rSCAN run on AuCO3 in R-3c, No. 167 finished: density of electronic states g(E) within roughly 0.4 eV on either side of the Fermi level = 0.508 states/eV per atom
DFT-PBEsol run on Fe6ScAlN in P4mm, 1 + 1 superlattice finished: density of electronic states g(E) within roughly 0.4 eV on either side of the Fermi level = 0.890 states/eV per atom, spin polarisation in the vicinity of the Fermi level = -38.43 %, largest local spin magnetic moment μ_spin = 2.231 Bohr magnetons
DFT-HSE06 run on ordered PdAl0.5Ga0.5 in P4/mmm, No. 123, 1 + 1 superlattice finished: volume = 14.4 Å^3/atom
DFT-PBEsol run on TiCo2As2 in P-3m1, No. 164 finished: volume = 14.3 Å^3/atom
DFT-HSE06 run on Sr2Ag2Pd2ZnGe3 in P2, No. 3, 2 + 2 superlattice finished: density of electronic states g(E) within roughly 0.4 eV on either side of the Fermi level = 0.362 states/eV per atom
N12-SX run on HfBiTe, nanosheet, two layers, turned 180°, Te over Bi finished: theoretical band gap Eg = 0.00 eV
PET-OMAD-S (machine-learned potential) run on Y2C3N6 in C2/m, No. 12 finished: volume = 12.5 Å^3/atom
DFT-PBEsol run on LaCoSi3 in I4mm, No. 107 finished: volume = 16.4 Å^3/atom
optB88-vdW run on MnB in I41/amd finished: magnetic moment per atom = 0.72 μB/atom [lab value: MnB (Pnma): saturation moment per atom 0.96 μB (0 K)]
DFT-HSE06 run on A15 Mo3Ir finished: formation energy = -0.05 eV/atom
DFT-PBEsol run on MgZn3Hg2TeSSe4 in Cm, No. 8, 1 + 1 superlattice finished: volume = 25.4 Å^3/atom
DFT-PBEsol run on ordered Cd0.5Hg0.5S in P4/mmm, No. 123, 3 + 3 superlattice finished: density of electronic states g(E) within roughly 0.4 eV on either side of the Fermi level = 0.335 states/eV per atom
DFT-PBEsol run on ordered Ba0.5Sr0.5TiO3 in Pmm2, No. 25, 2 + 2 superlattice finished: avg. distance from Sr to its 12 NNs = 2.769 Å
DFT-PBEsol run on Zn3Co in I4/mmm, No. 139 finished: density of electronic states g(E) within roughly 0.4 eV on either side of the Fermi level = 0.648 states/eV per atom
AM05 run on NaAgCdSe2 in P3m1, No. 156 finished: formation energy = -0.57 eV/atom
N12-SX run on RbAuC2 in P4/mmm finished: median energy of optical transitions = 6.066 eV
DFT-r2SCAN run on Cu4Sn2BiSb in P-6m2, 1 + 1 superlattice finished: density of electronic states g(E) within roughly 0.4 eV on either side of the Fermi level = 0.365 states/eV per atom
BEEF-vdW run on Li2Au2Ni in Pmmn, 2 + 2 superlattice (remark: doubtful) finished: magnetic moment per atom = 0.04 μB/atom
DFT-PBEsol run on GePbC in I41md (remark: doubtful: the cell's symmetry or starting geometry may have kept it from a lower structure) finished: formation energy = 0.94 eV/atom
r²SCAN-L run on AgAuAl2 in P-1, No. 2, 2 + 2 superlattice finished: density of electronic states g(E) within roughly 0.4 eV on either side of the Fermi level = 0.222 states/eV per atom
DFT-PBEsol run on TmPtSb in F-43m, No. 216 finished: lattice parameter a = 6.522 Å, density = 11.63 g cm⁻³, average nearest-neighbour interatomic distance = 2.824 Å, avg. distance from Pt to its 8 NNs = 2.824 Å
PET-OMat-S (machine-learned potential) run on γ-TiAl in P4/mmm, No. 123 finished: volume = 16.2 Å^3/atom
rMS-RPBEl run on FeSi2 in P4/mmm finished: formation energy = -0.35 eV/atom [lab value: formation enthalpy -77.8 kJ/mol (tetragonal)]
DFT-PBEsol run on PdPtB in P2/m, No. 10, 2 + 2 superlattice finished: Debye temperature from elastic wave velocities = 273.8 K